Calculated properties

With r²SCAN+rVV10, we obtain for hexagonal InB2N3 [P63/m, No. 176] (pressure: 1 GPa) a change in volume of -2.133 %.